DFT results

Within GGA-PBEsol, Cl substituting for O in Ba6Ge2O (space group P21/c) (1 in 4) (remark: doubtful: the moment doesn't fit the electron count, so bands are partly filled on this k-mesh) is found to have a net spin magnetisation per cell of 0.744 μ_B and a largest atomic spin magnetic moment of 0.015 μ_B.
A Bi atom occupying a Si lattice site (BiSi) in SrSi2-type barium disilicide (1 in every 32 substituted) was studied in GGA-PBEsol (remark: doubtful: the moment doesn't fit the electron count, so bands are partly filled on this k-mesh), where its net spin magnetisation per cell equals 0.725 μ_B and its largest atomic spin magnetic moment equals 0.033 μ_B.
Within PBEsol+SOC, a neutral Al vacancy (next to 3 P and 1 Sb) in Al4PAsSb2 (space group P3m1) (32-atom cell) (remark: doubtful: the moment doesn't fit the electron count, so bands are partly filled on this k-mesh) is found to have a net spin magnetisation per cell of 1.132 μ_B, a largest atomic spin magnetic moment of 0.200 μ_B and a largest orbital moment magnitude on any atom of 0.002 μ_B.
Neutral H in an interstitial position (H_i) in MnCl2Br2 (space group P-1, triclinic) (30-atom supercell) was studied in r2SCAN+rVV10, where its net spin magnetisation per cell equals 19 μ_B and its largest atomic spin magnetic moment equals 3.830 μ_B.
Si substituting for P in Na3Sr3P2Sb (space group P31m) (1 in 6) was studied in GGA-PBEsol, where its net spin magnetisation per cell equals 0.925 μ_B and its largest atomic spin magnetic moment equals 0.147 μ_B.
O substituting for F in CsSrF3 (space group Pm-3m) (1 in 21) was studied in GGA-PBEsol, where its net spin magnetisation per cell equals 1 μ_B and its largest atomic spin magnetic moment equals 0.902 μ_B.
A neutral I vacancy in Ac3O4I (space group P4/mmm) (32-atom cell) was studied in HLE16 (remark: doubtful), where its net spin magnetisation per cell equals 0.939 μ_B.
Within CAM-B3LYP, a Nb atom occupying a Si lattice site (NbSi) in copper metasilicate (CuSiO3) (space group Pmma, orthorhombic) (12.5% Nb substitution) (remark: not the ground state) is found to have a net spin magnetisation per cell of 7 μ_B and a largest atomic spin magnetic moment of 0.747 μ_B.
Within BEEF-vdW, a Ni atom occupying a Zn lattice site (NiZn) in chalcopyrite-type zinc silicon phosphide (1 in every 8 substituted) (remark: doubtful: the moment doesn't fit the electron count, so bands are partly filled on this k-mesh) is found to have a net spin magnetisation per cell of 1.329 μ_B and a largest atomic spin magnetic moment of 0.646 μ_B.
Within r²SCAN, a Te atom occupying an Ag lattice site (TeAg) (5-fold site) in Ag6GeSO8 (space group I41/amd, tetragonal) (1 in every 12 substituted) is found to have a net spin magnetisation per cell of 1 μ_B and a largest atomic spin magnetic moment of 0.181 μ_B.
A neutral O vacancy (VO) (next to 1 Mn and 2 Pd) in MnPdO4 (space group C2/m, monoclinic) (36-atom supercell) was studied in AK13 (remark: not the ground state), where its net spin magnetisation per cell equals 18 μ_B and its largest atomic spin magnetic moment equals 3.153 μ_B.
A neutral Li interstitial in BaAl2S2Se2 (space group Cccm) (42-atom cell) was studied in r²SCAN, where its net spin magnetisation per cell equals 1 μ_B and its largest atomic spin magnetic moment equals 0.098 μ_B.